DFT results

[HSEsol] Al16InAg15Se24S8 (space group P1, triclinic): formation energy = -0.8 eV per atom
[the RPA on formation and cohesion (on r2SCAN's orbitals)] A15 niobium: formation energy by the RPA = 0.08 eV per atom, cohesive energy by the RPA = 6.88 eV per atom [observed: Nb (Im-3m): cohesive energy 172.5 kcal/mol, or 7.48 eV per atom (heat of atomization)]